r2SCAN with HSE06 band edges gives Li on Zn's site in AgZn3InS5 [P1] (site 1a at 0.5 0.34 0.01) (remark: further charges may be stable) a transition level above valence band (0/-1) of 0.26 eV and a transition level below conduction band (0/-1) of 2.15 eV.
r2SCAN with HSE06 band edges gives the point defect V_{O} in Mg5O6Zn [C2/m] (Wyckoff 8j, x = 0.25, y = 0.17, z = 0.25) (remark: further charges may be stable) a transition level above valence band (+2/+1) of 2.53 eV, a transition level below conduction band (+2/+1) of 2.97 eV, a transition level above valence band (+1/0) of 3.22 eV and a transition level below conduction band (+1/0) of 2.28 eV.
HSE06 gives the point defect Hf_{i} in HfI4 [C2/c] a transition level above valence band (+1/0) of 2.11 eV, a transition level below conduction band (+1/0) of 0.75 eV, a transition level above valence band (0/-1) of 2.54 eV and a transition level below conduction band (0/-1) of 0.32 eV.
HSE06 gives the point defect Si_{As} in As4Sr3 [Fdd2] (at (0.09, 0.5, 0.0) on the 16b Wyckoff position) a transition level above valence band (+1/0) of 0.31 eV, a transition level below conduction band (+1/0) of 0.83 eV, a transition level above valence band (0/-1) of 0.65 eV and a transition level below conduction band (0/-1) of 0.49 eV.
r2SCAN+rVV10 with HSE06 band edges predicts that the point defect Te_{Cd} in zinc-blende CdTe [F-43m] has a transition level above valence band (+2/+1) of 0.15 eV, a transition level below conduction band (+2/+1) of 1.42 eV, a transition level above valence band (+1/0) of 0.48 eV, a transition level below conduction band (+1/0) of 1.09 eV, a transition level above valence band (0/-1) of 1.32 eV and a transition level below conduction band (0/-1) of 0.25 eV.
HSE06 predicts that As on Ge's site next to Sb on Ge's site in rutile GeO2 [P42/mnm] has a transition level above valence band (+2/0) of 3.21 eV and a transition level below conduction band (+2/0) of 0.53 eV.
r²SCAN gives Cd on In's site next to a vacancy of In in zinc-blende InP [F-43m] (remark: Cd_In–v_In can rearrange into a lower defect; at or just beyond a band edge in HSE06) a transition level above valence band (-3/-4) of 1.19 eV.
HSE06 predicts that the point defect Ti_{i} in HfO4Ti [P2/c] has a transition level above valence band (+1/0) of 4.12 eV and a transition level below conduction band (+1/0) of 0.70 eV.
r2SCAN with HSE06 band edges gives an Al-on-Bi antisite defect in Bi₃Al₅O₁₂ [Ia3̄d, No. 230] (remark: further charges may be stable) a transition level above valence band (0/-2) of 3.52 eV and a transition level below conduction band (0/-2) of 0.84 eV.
r2SCAN with HSE06 band edges predicts that interstitial H in LiNbAs2O7 [P1] has a transition level above valence band (+1/-1) of 2.81 eV and a transition level below conduction band (+1/-1) of 1.48 eV.
r2SCAN+rVV10 with HSE06 band edges gives the point defect I_{Se} in GePRb3Se7 [P-1] (on the 2i (0.47, 0.48, 0.7) site) a transition level above valence band (+1/0) of 1.03 eV, a transition level below conduction band (+1/0) of 1.47 eV, a transition level above valence band (0/-1) of 1.34 eV and a transition level below conduction band (0/-1) of 1.16 eV.
HSE06 gives the point defect V_{Y} in O14P5Y [C2/c] (4e Wyckoff site, (x, y, z) = (0, 0.47, 0.25)) (remark: further charges may be stable) a transition level above valence band (+2/+1) of 0.75 eV, a transition level below conduction band (+2/+1) of 6.75 eV, a transition level above valence band (+1/0) of 1.37 eV, a transition level below conduction band (+1/0) of 6.12 eV, a transition level above valence band (0/-2) of 2.40 eV and a transition level below conduction band (0/-2) of 5.09 eV.
r2SCAN+rVV10 with HSE06 band edges gives the point defect N_{S} in cinnabar (HgS) [P3_221] a transition level above valence band (+2/+1) of 0.56 eV, a transition level below conduction band (+2/+1) of 1.66 eV, a transition level above valence band (+1/0) of 0.96 eV, a transition level below conduction band (+1/0) of 1.25 eV, a transition level above valence band (0/-1) of 0.98 eV and a transition level below conduction band (0/-1) of 1.23 eV.
PBE0 gives the W_{Hf}–C_{O} pair in monoclinic HfO2 (remark: some electrons of C_O–W_Hf(-4) may be the host's own; C_O–W_Hf can rearrange into a lower defect) a transition level above valence band (-3/-4) of 6.03 eV.
r2SCAN with HSE06 band edges predicts that the point defect In_{Sn} in BaO3Sn2 [C2/c] has a transition level above valence band (0/-1) of 0.63 eV and a transition level below conduction band (0/-1) of 1.10 eV.
HSE06 predicts that the point defect Zn_{Ba} in Ba2MoO6Zn [Fm-3m] has a transition level above valence band (+2/0) of 0.91 eV, a transition level below conduction band (+2/0) of 2.71 eV, a transition level above valence band (0/-1) of 3.47 eV and a transition level below conduction band (0/-1) of 0.16 eV.
HSE06 predicts that the point defect H_{i} in MoS4W [Cmm2] has a transition level above valence band (+1/0) of 1.02 eV, a transition level below conduction band (+1/0) of 0.51 eV, a transition level above valence band (0/-1) of 1.25 eV and a transition level below conduction band (0/-1) of 0.29 eV.
r2SCAN with HSE06 band edges predicts that the point defect Vac_{O} in O8SnSrV2 [C2/c] (Wyckoff position 8f (0.23, 0.23, 0.21)) has a transition level above valence band (+2/+1) of 2.71 eV, a transition level below conduction band (+2/+1) of 2.14 eV, a transition level above valence band (+1/0) of 3.24 eV, a transition level below conduction band (+1/0) of 1.61 eV, a transition level above valence band (0/-1) of 3.87 eV and a transition level below conduction band (0/-1) of 0.99 eV.
r2SCAN with HSE06 band edges predicts that interstitial H in Ba3HfF10 [Cmcm] has a transition level above valence band (+1/-1) of 5.85 eV and a transition level below conduction band (+1/-1) of 3.11 eV.
HSE06 gives Mo on Sn's site in rutile SnO2 [P42/mnm] (remark: further charges may be stable) a transition level above valence band (+2/+1) of 1.14 eV and a transition level below conduction band (+2/+1) of 1.70 eV.
HSE06 gives the V_{N}–Si_{N} pair in beta-N4Si3 a transition level above valence band (0/-2) of 3.63 eV, a transition level below conduction band (0/-2) of 2.15 eV, a transition level above valence band (-2/-3) of 5.44 eV and a transition level below conduction band (-2/-3) of 0.34 eV.
r2SCAN with HSE06 band edges predicts that the point defect V_{Ag} in Ag2CaO4 [I4_1/a] has a transition level above valence band (0/-1) of 1.98 eV and a transition level below conduction band (0/-1) of 0.50 eV.
r2SCAN with HSE06 band edges predicts that the point defect N_{O} in Ga4MgO7 [C2/c] (Wyckoff position 8f (0.2, 0.44, 0.06)) (remark: further charges may be stable) has a transition level above valence band (0/-1) of 2.23 eV and a transition level below conduction band (0/-1) of 2.28 eV.
r2SCAN with HSE06 band edges gives interstitial Y in pyrochlore Y2Ge2O7 [Fd-3m] (remark: further charges may be stable) a transition level above valence band (+3/+2) of 3.11 eV, a transition level below conduction band (+3/+2) of 2.08 eV, a transition level above valence band (+2/+1) of 3.65 eV, a transition level below conduction band (+2/+1) of 1.54 eV, a transition level above valence band (+1/0) of 5.17 eV and a transition level below conduction band (+1/0) of 0.02 eV.